{"formula": "amorphous oxide of In and Ga in the atomic ratio 3:1", "case": "O atom (bonded to 4 In; 3.57 Å from the defect) at an O vacancy holding one H (charge +1; as H on metal; the missing O was bonded to 3 In and 1 Ga; nearest metals In at 2.0 Å, In at 2.4 Å, Ga at 2.5 Å, In at 2.6 Å and In at 2.8 Å)", "xc": "r²SCAN", "remark": "not checked against measurements; a learned potential made the glass; includes a lasting rearrangement of the glass; without the cell's charged background, about 0.2 eV higher per unit of positive charge; with the core hole its sign may differ", "initial-state O 1s binding-energy shift (relative to its element's mean in the defect-free film) [eV]": 0.20, "initial-state O 1s binding-energy shift (relative to the same atom without the defect) [eV]": -0.04}
{"formula": "amorphous oxide of In and Zn in the atomic ratio 2:1", "case": "O atom (bonded to 4 In; 2.59 Å from the defect) at an O vacancy with one H 4.4 Å away (charge -1; as H on metal; the missing O was bonded to 2 In and 2 Zn; the metals nearest to the vacant site are In at 1.8 Å, In at 2.0 Å, Zn at 2.2 Å, Zn at 3.2 Å and In at 3.5 Å)", "xc": "r²SCAN", "remark": "not checked against measurements; a learned potential made the glass; the structure isn't a minimum in HSE06; it may ionize in a larger cell; metals trap two of the electrons, and in HSE06 such forms are almost never as stable as charge +1; without the cell's charged background, about 0.2 eV higher per unit of positive charge; with the core hole its sign may differ", "initial-state O 1s binding-energy shift (relative to its element's mean in the defect-free film) [eV]": -0.34, "initial-state O 1s binding-energy shift (relative to the same atom without the defect) [eV]": -0.13}
{"formula": "amorphous form of Ga2O3", "case": "O atom (bonded to 3 Ga; 3.92 Å from the defect) at interstitial H (charge -1; as a hydroxyl; nearest metals Ga at 2.3 Å, Ga at 2.5 Å, Ga at 2.7 Å, Ga at 2.8 Å and Ga at 3.0 Å)", "xc": "r²SCAN", "remark": "not checked against measurements; a learned potential made the glass; metals trap two of the electrons; includes a lasting rearrangement of the glass; without the cell's charged background, about 0.2 eV higher per unit of positive charge; with the core hole its sign may differ", "initial-state O 1s binding-energy shift (relative to its element's mean in the defect-free film) [eV]": -0.01, "initial-state O 1s binding-energy shift (relative to the same atom without the defect) [eV]": -0.03}
{"formula": "amorphous oxide of Ga and Zn in the atomic ratio 5:1", "case": "O atom (bonded to 3 Ga and 1 Zn; 3.37 Å from the defect) at interstitial H (charge -1; as a hydroxyl; nearest metals Zn at 2.2 Å, Ga at 2.6 Å, Ga at 2.7 Å, Ga at 2.8 Å and Ga at 2.9 Å)", "xc": "r²SCAN", "remark": "not checked against measurements; a learned potential made the glass; metals trap two of the electrons; includes a lasting rearrangement of the glass; without the cell's charged background, about 0.2 eV higher per unit of positive charge; with the core hole its sign may differ", "initial-state O 1s binding-energy shift (relative to its element's mean in the defect-free film) [eV]": 0.04, "initial-state O 1s binding-energy shift (relative to the same atom without the defect) [eV]": 0.10}
{"formula": "amorphous oxide of In and Ga in the atomic ratio 1:5", "case": "O atom (bonded to 3 Ga; 3.64 Å from the defect) at interstitial H (charge -1; as a hydroxyl; nearest metals Ga at 2.2 Å, Ga at 2.3 Å, In at 2.7 Å, Ga at 3.3 Å and Ga at 3.6 Å)", "xc": "r²SCAN", "remark": "not checked against measurements; a learned potential made the glass; the structure isn't a minimum in HSE06; it may ionize in a larger cell; metals trap two of the electrons, and in HSE06 such forms are almost never as stable as charge +1; without the cell's charged background, about 0.2 eV higher per unit of positive charge; with the core hole its sign may differ", "initial-state O 1s binding-energy shift (relative to its element's mean in the defect-free film) [eV]": 0.77, "initial-state O 1s binding-energy shift (relative to the same atom without the defect) [eV]": 0.00}
{"formula": "amorphous In-Ga-Zn oxide (In:Ga:Zn = 3:1:1)", "case": "O atom (neighbours In at 2.04 Å (which has 5 O), In at 2.08 Å (6 O), In at 2.10 Å (4 O); 2.67 Å from the defect) at an O vacancy holding one H (charge -1; as H on metal; the missing O was bonded to 2 In and 2 Zn; nearest metals Zn at 1.7 Å, In at 1.9 Å, Zn at 2.2 Å, In at 2.4 Å and Zn at 3.3 Å)", "xc": "r²SCAN", "remark": "not checked against measurements; a learned potential made the glass; it may ionize in a larger cell; metals trap two of the electrons, and in HSE06 such forms are almost never as stable as charge +1; without the cell's charged background, about 0.2 eV higher per unit of positive charge; with the core hole its sign may differ", "initial-state O 1s binding-energy shift (relative to its element's mean in the defect-free film) [eV]": -0.54, "initial-state O 1s binding-energy shift (relative to the same atom without the defect) [eV]": -0.36}
{"formula": "amorphous InGaZnO4 quenched at 3 K/ps", "case": "O atom (bonded to 1 In, 1 Ga and 1 Zn; 3.52 Å from the defect) at interstitial H (charge +1; as a hydroxyl; nearest metals Ga at 2.4 Å, Zn at 2.5 Å, In at 2.9 Å, Zn at 3.0 Å and Ga at 3.3 Å)", "xc": "r²SCAN", "remark": "not checked against measurements; a learned potential made the glass; without the cell's charged background, about 0.2 eV higher per unit of positive charge; with the core hole its sign may differ", "initial-state O 1s binding-energy shift (relative to its element's mean in the defect-free film) [eV]": -0.05, "initial-state O 1s binding-energy shift (relative to the same atom without the defect) [eV]": 0.04}
{"formula": "amorphous In-Ga-Zn-O (In:Ga:Zn = 1:3:2)", "case": "O atom (bonded to 1 In, 1 Ga and 2 Zn; 2.89 Å from the defect) at an O vacancy holding two H (charge +2; as one H on metal and a hydroxyl; the missing O was bonded to 2 Ga and 2 Zn; nearest metals Zn at 1.5 Å, Ga at 1.9 Å, Zn at 2.2 Å, Ga at 2.3 Å and Ga at 3.3 Å)", "xc": "r²SCAN", "remark": "not checked against measurements; a learned potential made the glass; without the cell's charged background, about 0.2 eV higher per unit of positive charge; with the core hole its sign may differ", "initial-state O 1s binding-energy shift (relative to its element's mean in the defect-free film) [eV]": 0.31, "initial-state O 1s binding-energy shift (relative to the same atom without the defect) [eV]": -0.27}
{"formula": "amorphous In-Ga-Zn oxide (In:Ga:Zn = 1:1:2)", "case": "O atom (bonded to 2 In and 2 Zn; 2.74 Å from the defect) at an O vacancy holding one H (charge -1; as H on metal; the missing O was bonded to 1 In, 1 Ga and 2 Zn; nearest metals In at 1.6 Å, Ga at 1.6 Å, Zn at 2.5 Å, Ga at 2.9 Å and Zn at 2.9 Å)", "xc": "r²SCAN", "remark": "not checked against measurements; a learned potential made the glass; metals trap two of the electrons, and in HSE06 such forms are almost never as stable as charge +1; without the cell's charged background, about 0.2 eV higher per unit of positive charge; with the core hole its sign may differ", "initial-state O 1s binding-energy shift (relative to its element's mean in the defect-free film) [eV]": -0.40, "initial-state O 1s binding-energy shift (relative to the same atom without the defect) [eV]": -0.10}
{"formula": "amorphous In-Ga-Zn-O (In:Ga:Zn = 2:1:2)", "case": "O atom (bonded to 2 In and 1 Ga; 3.53 Å from the defect) at two interstitial H from a split H2 (charge 0; as one H on metal and a hydroxyl; the metals nearest to either H are In at 1.9 Å, Zn at 2.4 Å, Zn at 2.4 Å, Zn at 2.5 Å and Zn at 2.5 Å)", "xc": "r²SCAN", "remark": "not checked against measurements; a learned potential made the glass; with the core hole its sign may differ", "initial-state O 1s binding-energy shift (relative to its element's mean in the defect-free film) [eV]": -0.53, "initial-state O 1s binding-energy shift (relative to the same atom without the defect) [eV]": -0.02}
{"formula": "amorphous In-Ga-Zn-O (In:Ga:Zn = 2:3:1)", "case": "O atom (bonded to 1 In and 2 Ga; 2.34 Å from the defect) at an O vacancy with one H 2.9 Å away (charge -1; as H on metal; the missing O was bonded to 1 In and 2 Ga; the metals nearest to the vacant site are Ga at 1.4 Å, Ga at 1.6 Å, In at 2.2 Å, Ga at 2.8 Å and Ga at 3.5 Å)", "xc": "r²SCAN", "remark": "not checked against measurements; a learned potential made the glass; metals trap two of the electrons, and in HSE06 such forms are almost never as stable as charge +1; without the cell's charged background, about 0.2 eV higher per unit of positive charge; with the core hole its sign may differ", "initial-state O 1s binding-energy shift (relative to its element's mean in the defect-free film) [eV]": -0.19, "initial-state O 1s binding-energy shift (relative to the same atom without the defect) [eV]": -0.47}
{"formula": "amorphous oxide of In and Zn in the atomic ratio 1:2", "case": "O atom (bonded to 3 In and 1 Zn; 3.00 Å from the defect) at an O vacancy holding two H (charge 0; as two H on metals; the missing O was bonded to 1 In and 3 Zn; nearest metals Zn at 1.8 Å, In at 1.8 Å, Zn at 2.2 Å, Zn at 2.7 Å and In at 3.2 Å)", "xc": "r²SCAN", "remark": "not checked against measurements; a learned potential made the glass; with the core hole its sign may differ", "initial-state O 1s binding-energy shift (relative to its element's mean in the defect-free film) [eV]": -0.04, "initial-state O 1s binding-energy shift (relative to the same atom without the defect) [eV]": -0.26}
{"formula": "amorphous In-Ga-Zn-O (In:Ga:Zn = 1:4:1)", "case": "O atom (bonded to 2 In and 1 Ga; to 1 In, 2 Ga and 1 Zn without the defect; 1.82 Å from the defect) at an O vacancy holding one H (charge -1; as H on metal; the missing O was bonded to 1 In, 2 Ga and 1 Zn; nearest metals Ga at 1.7 Å, Zn at 2.1 Å, In at 2.3 Å, Ga at 2.6 Å and Ga at 3.4 Å)", "xc": "r²SCAN", "remark": "not checked against measurements; a learned potential made the glass; metals trap two of the electrons, and in HSE06 such forms are almost never as stable as charge +1; includes a lasting rearrangement of the glass; without the cell's charged background, about 0.2 eV higher per unit of positive charge; with the core hole its sign may differ", "initial-state O 1s binding-energy shift (relative to its element's mean in the defect-free film) [eV]": 0.13, "initial-state O 1s binding-energy shift (relative to the same atom without the defect) [eV]": 0.07}
{"formula": "amorphous oxide of In and Zn in the atomic ratio 1:5", "case": "O atom (neighbours Zn at 1.89 Å (which has 3 O), Zn at 1.95 Å (4 O), Zn at 2.10 Å (5 O), In at 2.19 Å (5 O)), pristine, quenched model 6", "xc": "r²SCAN", "remark": "not checked against measurements; a learned potential made the glass", "initial-state O 1s binding-energy shift (relative to its element's mean in the defect-free film) [eV]": 0.04}
{"formula": "amorphous In-Ga-Zn oxide (In:Ga:Zn = 3:1:2)", "case": "O atom (of a hydroxyl; neighbours Zn at 2.07 Å (which has 4 O), Zn at 2.07 Å (4 O), In at 2.26 Å (6 O); H at 0.967 Å; 0.97 Å from the defect) at an O vacancy holding two H (charge +2; as one H on metal and a hydroxyl; the missing O was bonded to 4 In; nearest metals In at 2.1 Å, In at 2.3 Å, In at 2.3 Å, In at 2.6 Å and Ga at 3.5 Å)", "xc": "r²SCAN", "remark": "not checked against measurements; a learned potential made the glass; without the cell's charged background, about 0.2 eV higher per unit of positive charge; with the core hole its sign may differ", "initial-state O 1s binding-energy shift (relative to its element's mean in the defect-free film) [eV]": 1.09, "initial-state O 1s binding-energy shift (relative to the same atom without the defect) [eV]": 1.18}
{"formula": "amorphous In-Zn oxide (In:Zn = 1:1)", "case": "O atom (bonded to 2 In and 2 Zn; 3.54 Å from the defect) at an O vacancy with one H 2.0 Å away (charge -1; as H on metal; the missing O was bonded to 1 In and 3 Zn; the metals nearest to the vacant site are In at 1.6 Å, Zn at 1.9 Å, Zn at 2.1 Å, Zn at 2.6 Å and Zn at 3.3 Å)", "xc": "r²SCAN", "remark": "not checked against measurements; a learned potential made the glass; it may ionize in a larger cell; metals trap two of the electrons, and in HSE06 such forms are almost never as stable as charge +1; without the cell's charged background, about 0.2 eV higher per unit of positive charge; with the core hole its sign may differ", "initial-state O 1s binding-energy shift (relative to its element's mean in the defect-free film) [eV]": -0.01, "initial-state O 1s binding-energy shift (relative to the same atom without the defect) [eV]": -0.33}
{"formula": "amorphous In-Ga oxide (In:Ga = 2:1)", "case": "O atom (bonded to 1 In and 2 Ga; 2.56 Å from the defect) at interstitial H (charge -1; as H on metal; nearest metals Ga at 1.7 Å, In at 1.9 Å, In at 2.9 Å, In at 3.2 Å and Ga at 3.6 Å)", "xc": "r²SCAN", "remark": "not checked against measurements; a learned potential made the glass; usually not the lowest form at this charge; without the cell's charged background, about 0.2 eV higher per unit of positive charge; with the core hole its sign may differ", "initial-state O 1s binding-energy shift (relative to its element's mean in the defect-free film) [eV]": 0.12, "initial-state O 1s binding-energy shift (relative to the same atom without the defect) [eV]": -0.15}
{"formula": "amorphous oxide of In and Zn in the atomic ratio 1:3", "case": "O atom (bonded to 1 In and 3 Zn; 3.28 Å from the defect) (the higher in shift of 2 such) at an O vacancy with one H 3.7 Å away (charge -1; as H on metal; the missing O was bonded to 4 Zn; the metals nearest to the vacant site are Zn at 1.3 Å, Zn at 1.7 Å, Zn at 1.7 Å, Zn at 2.8 Å and In at 3.3 Å)", "xc": "r²SCAN", "remark": "not checked against measurements; a learned potential made the glass; it may ionize in a larger cell; metals trap two of the electrons, and in HSE06 such forms are almost never as stable as charge +1; includes a lasting rearrangement of the glass; without the cell's charged background, about 0.2 eV higher per unit of positive charge; with the core hole its sign may differ", "initial-state O 1s binding-energy shift (relative to its element's mean in the defect-free film) [eV]": -0.37, "initial-state O 1s binding-energy shift (relative to the same atom without the defect) [eV]": -0.22}
{"formula": "amorphous In-Ga-Zn-O (In:Ga:Zn = 1:3:6)", "case": "O atom (bonded to 2 In and 2 Zn; 2.61 Å from the defect) at interstitial H (charge -1; as H on metal; nearest metals Zn at 1.6 Å, Zn at 1.8 Å, Ga at 2.5 Å, Zn at 3.1 Å and In at 3.2 Å)", "xc": "r²SCAN", "remark": "not checked against measurements; a learned potential made the glass; usually not the lowest form at this charge; without the cell's charged background, about 0.2 eV higher per unit of positive charge; with the core hole its sign may differ", "initial-state O 1s binding-energy shift (relative to its element's mean in the defect-free film) [eV]": 0.41, "initial-state O 1s binding-energy shift (relative to the same atom without the defect) [eV]": -0.03}
{"formula": "amorphous oxide of Ga and Zn in the atomic ratio 1:5", "case": "O atom (bonded to 1 Ga and 2 Zn; 2.98 Å from the defect) at an O vacancy (charge 0; the missing O was bonded to 1 Ga and 3 Zn; nearest metals Zn at 1.4 Å, Zn at 1.8 Å, Zn at 1.9 Å, Ga at 3.0 Å and Zn at 3.4 Å)", "xc": "r²SCAN", "remark": "not checked against measurements; a learned potential made the glass; includes a lasting rearrangement of the glass; with the core hole its sign may differ", "initial-state O 1s binding-energy shift (relative to its element's mean in the defect-free film) [eV]": -0.47, "initial-state O 1s binding-energy shift (relative to the same atom without the defect) [eV]": -0.08}
{"formula": "amorphous In-Ga-Zn oxide (In:Ga:Zn = 3:2:1)", "case": "O atom (bonded to 2 In and 1 Ga; to 3 In without the defect; 2.44 Å from the defect) at interstitial H (charge -1; as H on metal; nearest metals In at 1.8 Å, In at 1.9 Å, Zn at 3.0 Å, In at 3.2 Å and Ga at 3.2 Å)", "xc": "r²SCAN", "remark": "not checked against measurements; a learned potential made the glass; usually not the lowest form at this charge; includes a lasting rearrangement of the glass; without the cell's charged background, about 0.2 eV higher per unit of positive charge; with the core hole its sign may differ", "initial-state O 1s binding-energy shift (relative to its element's mean in the defect-free film) [eV]": -0.37, "initial-state O 1s binding-energy shift (relative to the same atom without the defect) [eV]": -0.31}
{"formula": "amorphous oxide of In and Ga in the atomic ratio 1:2", "case": "O atom (bonded to 2 In and 2 Ga; 4.00 Å from the defect) at interstitial H (charge +1; as a hydroxyl; nearest metals Ga at 2.4 Å, Ga at 2.5 Å, In at 2.5 Å, Ga at 2.6 Å and In at 2.8 Å)", "xc": "r²SCAN", "remark": "not checked against measurements; a learned potential made the glass; without the cell's charged background, about 0.2 eV higher per unit of positive charge; with the core hole its sign may differ", "initial-state O 1s binding-energy shift (relative to its element's mean in the defect-free film) [eV]": 0.09, "initial-state O 1s binding-energy shift (relative to the same atom without the defect) [eV]": 0.13}
{"formula": "amorphous oxide of Ga and Zn in the atomic ratio 1:2", "case": "O atom (bonded to 1 Ga and 2 Zn; 2.55 Å from the defect) at interstitial H (charge -1; as H on metal; nearest metals Zn at 1.7 Å, Zn at 1.8 Å, Zn at 1.9 Å, Zn at 2.6 Å and Zn at 3.3 Å)", "xc": "r²SCAN", "remark": "not checked against measurements; a learned potential made the glass; usually not the lowest form at this charge; without the cell's charged background, about 0.2 eV higher per unit of positive charge; with the core hole its sign may differ", "initial-state O 1s binding-energy shift (relative to its element's mean in the defect-free film) [eV]": -0.63, "initial-state O 1s binding-energy shift (relative to the same atom without the defect) [eV]": -0.34}
{"formula": "amorphous oxide of Ga and Zn in the atomic ratio 1:1", "case": "O atom (neighbours Ga at 1.85 Å (which has 4 O), Ga at 2.00 Å (6 O), Zn at 2.04 Å (4 O), Zn at 2.18 Å (3 O); 2.87 Å from the defect) at an O vacancy (charge 0; the missing O was bonded to 1 Ga and 2 Zn; nearest metals Zn at 1.4 Å, Ga at 1.7 Å, Zn at 1.9 Å, Ga at 3.1 Å and Ga at 3.4 Å)", "xc": "r²SCAN", "remark": "not checked against measurements; a learned potential made the glass; with the core hole its sign may differ", "initial-state O 1s binding-energy shift (relative to its element's mean in the defect-free film) [eV]": 0.30, "initial-state O 1s binding-energy shift (relative to the same atom without the defect) [eV]": -0.58}